Simulation summary

a single Ag adatom on monolayer h-BN under 3% of biaxial tension | r²SCAN+rVV10 (remark: this method missed its lab check on barriers) | activation energy for adatom hopping along the easiest direction: 0.002 eV
Rh_1 on Os(0001) | r²SCAN+rVV10 (remark: this method missed its lab check on barriers) | activation energy for adatom hopping along the easiest direction: 0.519 eV
single Co adatom on the Ta(110) surface whose outermost layer is one-quarter Pb | RPBE (remark: not checked against measurements; the adatom is metastable, as it's lower once it enters or rearranges the surface; functionals disagree on its spin; the added element's arrangement is assumed) | activation energy for adatom hopping along the easiest direction: 1.368 eV
isolated Re adatom on graphene | GGA-PBEsol (remark: the same calculation in r2SCAN+rVV10 missed its lab check on barriers; assumes that the spin changes freely along the path; functionals disagree on its spin) | activation energy for adatom hopping along the easiest direction: 0.520 eV
a single Zn adatom on α-quartz SiO2(0001) with 9.7 geminal silanols per nm² | r²SCAN+rVV10 (remark: this method missed its lab check on barriers; the adatom is only metastable, as it can react with the surface) | activation energy for adatom hopping along the easiest direction: 0.064 eV
single Ag atom adsorbed on Al(111) at a biaxial strain of −3% | r²SCAN+rVV10 (remark: not checked against measurements) | activation energy for adatom hopping along the easiest direction: 0.069 eV
Mg_1 on Rh(100) | GGA-PBEsol (remark: the same calculation in r2SCAN+rVV10 missed its lab check on barriers) | activation energy for adatom hopping along the easiest direction: 0.524 eV
isolated silver adatom on the (111) surface of gold subjected to 1.5% tensile biaxial strain | RPBE (remark: not checked against measurements) | activation energy for adatom hopping along the easiest direction: 0.079 eV
lone Ga adatom on the Ru(0001)-(1×1)-H surface with H at the fcc sites | RPBE (remark: the same calculation in r2SCAN+rVV10 missed its lab check on barriers) | activation energy for adatom hopping along the easiest direction: 0.064 eV
Hf_1 on Pd(111) | GGA-PBEsol (remark: the same calculation in r2SCAN+rVV10 missed its lab check on barriers) | activation energy for adatom hopping along the easiest direction: 0.126 eV
Re_1 on Ni(111) | r²SCAN+rVV10 (remark: this method missed its lab check on barriers; functionals disagree on its spin) | activation energy for adatom hopping along the easiest direction: 0.091 eV
Pd_1 on Cu(110) | r²SCAN+rVV10 (remark: this method missed its lab check on barriers) | activation energy for adatom hopping along the easiest direction: 0.379 eV | hopping diffusion barrier along the second easiest direction: 1.656 eV | exchange-mechanism migration barrier of the adatom at the surface: 0.403 eV
Zn_1 on Ag(100) | RPBE (remark: the same calculation in r2SCAN+rVV10 missed its lab check on barriers) | activation energy for adatom hopping along the easiest direction: 0.219 eV | exchange-mechanism migration barrier of the adatom at the surface: 0.323 eV
individual Zn atom on an uncovered InAs(110) substrate | HSE06//r²SCAN+rVV10 (remark: the same calculation in r2SCAN+rVV10 missed its lab check on barriers) | activation energy for adatom hopping along the easiest direction: 0.473 eV | hopping diffusion barrier along the second easiest direction: 0.572 eV
Zn_1 on Mo(211) | GGA-PBEsol (remark: the same calculation in r2SCAN+rVV10 missed its lab check on barriers) | activation energy for adatom hopping along the easiest direction: 0.320 eV | hopping diffusion barrier along the second easiest direction: 1.079 eV | exchange-mechanism migration barrier of the adatom at the surface: 1.607 eV
isolated nickel adatom on the (0001) surface of cobalt subjected to 3% tensile biaxial strain | RPBE (remark: not checked against measurements) | activation energy for adatom hopping along the easiest direction: 0.153 eV
individual Mg atom on an uncovered NiAl(110) substrate | RPBE (remark: the same calculation in r2SCAN+rVV10 missed its lab check on barriers) | activation energy for adatom hopping along the easiest direction: 0.247 eV | hopping diffusion barrier along the second easiest direction: 0.459 eV
Ti_1 on Zn(0001) | RPBE (remark: the same calculation in r2SCAN+rVV10 missed its lab check on barriers; functionals disagree on its spin) | activation energy for adatom hopping along the easiest direction: 0.612 eV
Al_1 on W(100) | GGA-PBEsol (remark: the same calculation in r2SCAN+rVV10 missed its lab check on barriers) | activation energy for adatom hopping along the easiest direction: 1.398 eV | hopping diffusion barrier along the second easiest direction: 1.702 eV | exchange-mechanism migration barrier of the adatom at the surface: 1.874 eV
a single Cu adatom on monolayer WS2 under 3% of biaxial tension | r²SCAN+rVV10 (remark: this method missed its lab check on barriers) | activation energy for adatom hopping along the easiest direction: 0.287 eV
single Au adatom on one-layer MoSe2 | r²SCAN+rVV10 (remark: this method missed its lab check on barriers) | activation energy for adatom hopping along the easiest direction: 0.031 eV
single Hf adatom on bare CoSi2(111), ending in a Si-Co-Si trilayer | RPBE (remark: the same calculation in r2SCAN+rVV10 missed its lab check on barriers) | activation energy for adatom hopping along the easiest direction: 1.585 eV
single indium adatom on the clean (001) face of tetragonal W2N isostructural with β-Mo2N | RPBE (remark: the same calculation in r2SCAN+rVV10 missed its lab check on barriers; the surface is metastable, as it has a lower form) | activation energy for adatom hopping along the easiest direction: 0.570 eV
Ag adatom on monolayer WSe2, biaxial tensile strain ε = 3%, single-adatom limit | GGA-PBEsol (remark: the same calculation in r2SCAN+rVV10 missed its lab check on barriers) | activation energy for adatom hopping along the easiest direction: 0.081 eV
individual Ag atom on an uncovered RuAl(110) substrate | rev-vdW-DF2 (remark: the same calculation in r2SCAN+rVV10 missed its lab check on barriers) | activation energy for adatom hopping along the easiest direction: 0.234 eV
lone Ga adatom on an octahedrally coordinated (1T) HfS2 monolayer | HSE06//r²SCAN+rVV10 (remark: the same calculation in r2SCAN+rVV10 missed its lab check on barriers; the program warned about an electronic state; may depend on the cell and k-mesh) | activation energy for adatom hopping along the easiest direction: 0.114 eV
individual Nb atom on an uncovered TiC(100) substrate | rev-vdW-DF2 (remark: the same calculation in r2SCAN+rVV10 missed its lab check on barriers) | activation energy for adatom hopping along the easiest direction: 0.873 eV
individual F atom on an uncovered GaAs(110) substrate | HSE06//r²SCAN+rVV10 (remark: the same calculation in r2SCAN+rVV10 missed its lab check on barriers; the program warned about an electronic state) | activation energy for adatom hopping along the easiest direction: 1.055 eV
B_1 on Pt(100) | r²SCAN+rVV10 (remark: this method missed its lab check on barriers; the saddle lies beneath the surface) | activation energy for adatom hopping along the easiest direction: 1.414 eV
a single Hf adatom on Ir(100) | GGA-PBEsol (remark: the same calculation in r2SCAN+rVV10 missed its lab check on barriers) | activation energy for adatom hopping along the easiest direction: 1.273 eV | exchange-mechanism migration barrier of the adatom at the surface: 1.811 eV
Au_1 on Hf(0001) | RPBE (remark: the same calculation in r2SCAN+rVV10 missed its lab check on barriers; the slab's magnetism may be an artefact) | activation energy for adatom hopping along the easiest direction: 0.208 eV
a single Ta adatom on bare MgO(100) | r²SCAN+rVV10 (remark: this method missed its lab check on barriers; assumes that the spin changes freely along the path; functionals disagree on its spin) | activation energy for adatom hopping along the easiest direction: 0.550 eV